PET-OMat-S (machine-learned potential) gives monoclinic Sn6AsP5 in Cm, no. 8 (remark: doubtful: it includes the strain energy of another functional's geometry) an energy of mixing from SnP and SnAs in the C2/m structure of 0.749 meV/atom. PET-OMat-S (machine-learned potential) predicts that monoclinic Sn6As5P in Cm, no. 8 (remark: doubtful: it includes the strain energy of another functional's geometry) has an energy of mixing from SnP and SnAs in the C2/m structure of 0.813 meV/atom.